| formula | space group | case | functional | remark | result |
|---|---|---|---|---|---|
| baddeleyite-type hafnium oxide | - | pair made of N on the O site and Nb on the Hf site (N_O–Nb_Hf), in its lowest form at each charge | DD-r2SCAN | the pair may not be bound; not checked against measurements | relaxation volume (charge -2, Fermi level at the valence band top) 8.0 Å³; relaxation volume (charge -2, Fermi level at the conduction band bottom) 5.5 Å³ |
| θ-alumina | - | pair made of S on the O site and a missing O atom (S_O–V_O), in the lowest form on its migration path | DFT (r2SCAN) | not checked against measurements | relaxation volume (charge 0) 8.1 Å³ |
| bixbyite indium oxide | Ia-3 | pair made of Mg on the In site and N on the O site (Mg_In–N_O), in its lowest form at each charge | DD-r2SCAN | not checked against measurements | relaxation volume (charge +1, Fermi level at the valence band top) -0.4 Å³; relaxation volume (charge +1, Fermi level at the conduction band bottom) 5.3 Å³ |
| wurtzite zinc oxide | P63mc | vanadium on the Zn site, in its lowest form at each charge | DD-r2SCAN | not checked against measurements | relaxation volume (charge +1, Fermi level at the valence band top) 2.8 Å³; relaxation volume (charge +1, Fermi level at the conduction band bottom) 5.3 Å³; slope of the formation energy with tensile biaxial strain in the (001) plane (charge +1, Fermi level at the valence band top) -55 meV/%; slope of the formation energy with tensile strain under uniaxial stress along [100] (charge +1, Fermi level at the valence band top) -15 meV/% |
| monoclinic zirconia | P21/c | pair made of Cl on the O site and interstitial F (Cl_O–F_i), in its lowest form at each charge | DD-r2SCAN | not checked against measurements | relaxation volume (charge 0) 7.9 Å³; slope of the formation energy with tensile biaxial strain in the (001) plane (charge 0) -124 meV/%; slope of the formation energy with tensile strain under uniaxial stress along [100] (charge 0) -3 meV/% |
| zinc-blende gallium arsenide | F-43m | vanadium on the Ga site, in its lowest form at each charge | DD-r2SCAN | - | relaxation volume (charge 0) 2.3 Å³; slope of the formation energy with tensile biaxial strain in the (001) plane (charge 0) -12 meV/%; slope of the formation energy with tensile strain under uniaxial stress along [110] (charge 0) -6 meV/% |
| diamond-cubic Ge | Fd-3m | Bi on Ge's site next to Bi on Ge's site, in its lowest form at each charge | hybrid DFT (HSE06) | the pair may not be bound | relaxation volume (charge +2, Fermi level at the valence band top) 34.9 Å³; relaxation volume (charge +2, Fermi level at the conduction band bottom) 51.1 Å³; slope of the formation energy with tensile biaxial strain in the (001) plane (charge +2, Fermi level at the valence band top) -205 meV/%; slope of the formation energy with tensile strain under uniaxial stress along [110] (charge +2, Fermi level at the valence band top, minimum over orientations) -106 meV/%; slope of the formation energy with tensile strain under uniaxial stress along [110] (charge +2, Fermi level at the valence band top, maximum over orientations) -94 meV/% |
| diamond cubic silicon | Fd-3m | pair made of Se on a lattice site and Sn on a lattice site (Se_Si–Sn_Si), in its lowest form at each charge | DD-r2SCAN | - | relaxation volume (charge 0) 14.9 Å³; slope of the formation energy with tensile biaxial strain in the (001) plane (charge 0) -116 meV/%; slope of the formation energy with tensile strain under uniaxial stress along [110] (charge 0, minimum over orientations) -72 meV/%; slope of the formation energy with tensile strain under uniaxial stress along [110] (charge 0, maximum over orientations) -37 meV/% |
| 4H-silicon carbide | P63mc | pair made of B on the C site and Ga on the Si site (B_C–Ga_Si), in its lowest form at each charge | hybrid DFT (HSE06) | not checked against measurements | relaxation volume (charge -1, Fermi level at the valence band top) 9.1 Å³; relaxation volume (charge -1, Fermi level at the conduction band bottom) 8.7 Å³; slope of the formation energy with tensile biaxial strain in the (001) plane (charge -1, Fermi level at the valence band top) -176 meV/%; slope of the formation energy with tensile strain under uniaxial stress along [100] (charge -1, Fermi level at the valence band top, minimum over orientations) -114 meV/%; slope of the formation energy with tensile strain under uniaxial stress along [100] (charge -1, Fermi level at the valence band top, maximum over orientations) -47 meV/% |
| low quartz (silica) | - | pair made of Al on the Si site and interstitial F (Al_Si–F_i), in its lowest form at each charge | DD-r2SCAN | not checked against measurements | relaxation volume (charge -1, Fermi level at the valence band top) 35.1 Å³; relaxation volume (charge -1, Fermi level at the conduction band bottom) 14.5 Å³ |
| cubic gallium monophosphide | - | gallium-site technetium, in its lowest form at each charge | hybrid DFT (HSE06) | not checked against measurements | relaxation volume (charge +1, Fermi level at the valence band top) -0.2 Å³; relaxation volume (charge +1, Fermi level at the conduction band bottom) -3.4 Å³; slope of the formation energy with tensile biaxial strain in the (001) plane (charge +1, Fermi level at the valence band top) 1 meV/%; slope of the formation energy with tensile strain under uniaxial stress along [110] (charge +1, Fermi level at the valence band top) 1 meV/% |
| CaF2 | Fm-3m | interstitial Cr, in the lowest form on its migration path | hybrid DFT (HSE06) | not checked against measurements | relaxation volume (charge +3, Fermi level at the valence band top) 36.7 Å³; relaxation volume (charge +3, Fermi level at the conduction band bottom) 73.3 Å³ |
| Mo3Al intermetallic | Pm-3n | migration of the Mo vacancy, self-diffusion | DFT (r2SCAN) | - | relaxation volume (in the lowest state) -4.1 Å³; relaxation volume (at the transition state) -0.1 Å³ |
| rutile SnO2 | P42/mnm | Cr on Sn's site, in its lowest form at each charge | hybrid DFT (HSE06) | the spin is unsure; not checked against measurements | relaxation volume (charge +1, Fermi level at the valence band top) -9.7 Å³; relaxation volume (charge +1, Fermi level at the conduction band bottom) -0.9 Å³ |
| CoAl | Pm-3m | P migration by the interstitial mechanism, at the highest saddle for diffusion in three dimensions, P next to 2 Co and 3 Al, host Al displaced off the lattice sites | DFT (r2SCAN) | run without spin, though r2SCAN would give the crystal moments; rough, from a coarse k-mesh | relaxation volume 24.0 Å³ |
| tantalum | Im-3m | S on a lattice site (S_Ta) | RPBE | the same calculation in PBEsol missed its lab check | relaxation volume -0.5 Å³; slope of the formation energy with tensile biaxial strain in the (110) plane (minimum over orientations) -6 meV/%; slope of the formation energy with tensile biaxial strain in the (110) plane (maximum over orientations) 11 meV/%; slope of the formation energy with tensile strain under uniaxial stress along [100] (minimum over orientations) -15 meV/%; slope of the formation energy with tensile strain under uniaxial stress along [100] (maximum over orientations) 9 meV/% |
| cubic Y2O3 | Ia-3 | Ca on Y's site next to Ca on Y's site, in its lowest form at each charge | DD-r2SCAN | the pair may not be bound; not checked against measurements | relaxation volume (charge -2, Fermi level at the valence band top) 6.9 Å³; relaxation volume (charge -2, Fermi level at the conduction band bottom) -2.5 Å³; slope of the formation energy with tensile biaxial strain in the (001) plane (charge -2, Fermi level at the valence band top, minimum over orientations) -71 meV/%; slope of the formation energy with tensile biaxial strain in the (001) plane (charge -2, Fermi level at the valence band top, maximum over orientations) -65 meV/%; slope of the formation energy with tensile strain under uniaxial stress along [110] (charge -2, Fermi level at the valence band top, minimum over orientations) -33 meV/%; slope of the formation energy with tensile strain under uniaxial stress along [110] (charge -2, Fermi level at the valence band top, maximum over orientations) -21 meV/% |
| ruthenium dioxide | P42/mnm | Ar interstitial migration, at the highest saddle for diffusion in three dimensions, Ar next to 4 Ru and 6 O, host O displaced off the lattice sites | DFT (r2SCAN) | run without spin, though r2SCAN would give the crystal moments; rough, from a coarse k-mesh | relaxation volume 15.8 Å³ |
| wurtzite beryllium oxide | - | pair made of Li on the Be site and interstitial H (Li_Be–H_i), in its lowest form at each charge | hybrid DFT (HSE06) | not checked against measurements | relaxation volume (charge +1, Fermi level at the valence band top) 7.1 Å³; relaxation volume (charge +1, Fermi level at the conduction band bottom) 15.1 Å³; slope of the formation energy with tensile biaxial strain in the (001) plane (charge +1, Fermi level at the valence band top) -92 meV/%; slope of the formation energy with tensile strain under uniaxial stress along [100] (charge +1, Fermi level at the valence band top, minimum over orientations) -39 meV/%; slope of the formation energy with tensile strain under uniaxial stress along [100] (charge +1, Fermi level at the valence band top, maximum over orientations) -32 meV/% |
| beta-silicon nitride | P63/m | pair made of C on the N site and C on the N site (C_N–C_N), in its lowest form at each charge | hybrid DFT (HSE06) | the pair may not be bound; not checked against measurements | relaxation volume (charge -2, Fermi level at the valence band top) 7.6 Å³; relaxation volume (charge -2, Fermi level at the conduction band bottom) 3.2 Å³; slope of the formation energy with tensile biaxial strain in the (001) plane (charge -2, Fermi level at the valence band top) -126 meV/%; slope of the formation energy with tensile strain under uniaxial stress along [100] (charge -2, Fermi level at the valence band top, minimum over orientations) -99 meV/%; slope of the formation energy with tensile strain under uniaxial stress along [100] (charge -2, Fermi level at the valence band top, maximum over orientations) 80 meV/% |
| diamond (carbon) | - | pair made of O on a lattice site and S on a lattice site (O_C–S_C), in its lowest form at each charge | DFT (r2SCAN) | - | relaxation volume (charge +2, Fermi level at the valence band top) 10.5 Å³; relaxation volume (charge +2, Fermi level at the conduction band bottom) 12.2 Å³; slope of the formation energy with tensile biaxial strain in the (001) plane (charge +2, Fermi level at the valence band top) -529 meV/%; slope of the formation energy with tensile strain under uniaxial stress along [110] (charge +2, Fermi level at the valence band top, minimum over orientations) -355 meV/%; slope of the formation energy with tensile strain under uniaxial stress along [110] (charge +2, Fermi level at the valence band top, maximum over orientations) -167 meV/% |
| rhombohedral lanthanum aluminate | - | pair made of Sr on the La site and Sr on the La site (Sr_La–Sr_La), in its lowest form at each charge | DFT (r2SCAN) | rough, as the host's stress is far from linear; the pair may not be bound; not checked against measurements | relaxation volume (charge -2, Fermi level at the valence band top) 0.8 Å³; relaxation volume (charge -2, Fermi level at the conduction band bottom) 2.7 Å³; slope of the formation energy with tensile biaxial strain in the (001) plane (charge -2, Fermi level at the valence band top) 17 meV/%; slope of the formation energy with tensile strain under uniaxial stress along [100] (charge -2, Fermi level at the valence band top, minimum over orientations) -9 meV/%; slope of the formation energy with tensile strain under uniaxial stress along [100] (charge -2, Fermi level at the valence band top, maximum over orientations) 14 meV/% |
| ZrSiO4 | I41/amd | La on Zr's site next to interstitial H, in its lowest form at each charge | hybrid DFT (HSE06) | the pair may not be bound; not checked against measurements | relaxation volume (charge -2, Fermi level at the valence band top) 20.7 Å³; relaxation volume (charge -2, Fermi level at the conduction band bottom) 11.9 Å³; slope of the formation energy with tensile biaxial strain in the (001) plane (charge -2, Fermi level at the valence band top) -344 meV/%; slope of the formation energy with tensile strain under uniaxial stress along [100] (charge -2, Fermi level at the valence band top, minimum over orientations) -179 meV/%; slope of the formation energy with tensile strain under uniaxial stress along [100] (charge -2, Fermi level at the valence band top, maximum over orientations) -150 meV/% |
| HfZrO4 | Pc | La on Hf's site next to W on Hf's site, an ordered alloy, in its lowest form at each charge | hybrid DFT (HSE06) | not checked against measurements | relaxation volume (charge 0) 9.8 Å³ |
| cuprite (cuprous oxide) | - | pair made of Cl on the O site and Zn on the Cu site (Cl_O–Zn_Cu), in its lowest form at each charge | hybrid DFT (HSE06) | not checked against measurements | relaxation volume (charge +1, Fermi level at the valence band top) 21.5 Å³; relaxation volume (charge +1, Fermi level at the conduction band bottom) 25.3 Å³ |
| zinc-blende aluminum arsenide | - | Ti on the Al site (Ti_Al), in its lowest form at each charge | hybrid DFT (HSE06) | not checked against measurements | relaxation volume (charge -1, Fermi level at the valence band top) 9.4 Å³; relaxation volume (charge -1, Fermi level at the conduction band bottom) 12.8 Å³; slope of the formation energy with tensile biaxial strain in the (001) plane (charge -1, Fermi level at the valence band top) -46 meV/%; slope of the formation energy with tensile strain under uniaxial stress along [110] (charge -1, Fermi level at the valence band top) -23 meV/% |
| Ti2AlN (titanium aluminum nitride) | P63/mmc | C interstitial migration, at rest C takes a site of N and pushes that atom out, at the highest saddle for diffusion in three dimensions, C next to 1 N | DFT (r2SCAN) | rough, from a coarse k-mesh | relaxation volume 11.2 Å³ |
| TiAlN2 (titanium aluminum nitride) | I41/amd | Ar interstitial migration, at rest Ar takes a site of N and pushes that atom out, at the highest saddle for diffusion in three dimensions, Ar next to 2 Al and 4 N and 2 Ti, host N displaced off the lattice sites | DFT (r2SCAN) | rough, from a coarse k-mesh | relaxation volume 27.9 Å³ |
| zirconium nitride | Fm-3m | He bound to the N vacancy, He next to 3 Zr and 3 N | DFT (r2SCAN) | rough, from a coarse k-mesh | relaxation volume 4.1 Å³ |
| cubic indium phosphide | F-43m | pair made of Sn on the In site and interstitial H (Sn_In–H_i), in its lowest form at each charge | hybrid DFT (HSE06) | - | relaxation volume (charge 0) 9.0 Å³; slope of the formation energy with tensile biaxial strain in the (001) plane (charge 0) -36 meV/%; slope of the formation energy with tensile strain under uniaxial stress along [110] (charge 0, minimum over orientations) -38 meV/%; slope of the formation energy with tensile strain under uniaxial stress along [110] (charge 0, maximum over orientations) 2 meV/% |
| argutite (germanium dioxide) | - | Hg on the Ge site (Hg_Ge), in its lowest form at each charge | DFT (r2SCAN) | not checked against measurements | relaxation volume (charge 0) 11.8 Å³ |
| wurtzite AlN | P63mc | vanadium (V, which isn't a vacancy) on Al's site, in its lowest form at each charge | DD-r2SCAN | not checked against measurements | relaxation volume (charge +1, Fermi level at the valence band top) 1.5 Å³; relaxation volume (charge +1, Fermi level at the conduction band bottom) 8.5 Å³; slope of the formation energy with tensile biaxial strain in the (001) plane (charge +1, Fermi level at the valence band top) 43 meV/%; slope of the formation energy with tensile strain under uniaxial stress along [100] (charge +1, Fermi level at the valence band top) 15 meV/% |